## BaTaO3 (space group Pm-3m)
r2SCAN+rVV10 results
incompressibility: 201 GPa

## K3InBi2 (space group Ibam)
r2SCAN+rVV10 results
net spin moment: 0.00 μ_B/atom

## WRe3C2 (space group P3m1)
r2SCAN meta-GGA results
ΔEf: -0.04 eV/atom

## ScGaTi2Ta2O12 (100) (space group Cmm2)
r2SCAN meta-GGA results
surface formation energy: 0.81 J m⁻²